First-principles data

We ran PBEsol+D3(BJ) on V(F) (q = 0) (site 1 of 3) in MgB2F8 (C2/m) (vs. pure elements, 33 atoms/cell) (remark: doubtful: it includes the strain energy of another functional's geometry) and found that its formation enthalpy is 6.59 eV.
We ran PBEsol on Ti5ReMo2 (Pmm2) and found that its E_f is -0.12 eV/atom.
We ran SCAN+rVV10 on V(Cs) (q = 0) (next to 6 F) in Cs4HF3 (Pm-3m) (32-atom simulation cell) (remark: doubtful: the run may have ended in a false, metastable or unconverged electronic or spin state) and found that its net magnetic moment of the simulation cell (spin only) is 0.003 μB and its maximum site-projected spin moment is 0.000 μB.
When the RuNi2Cu2Al5(110) surface (P4/mmm) (6.3 Å thick layer) is calculated with r2SCAN, the calculated energy gap is 0.00 eV.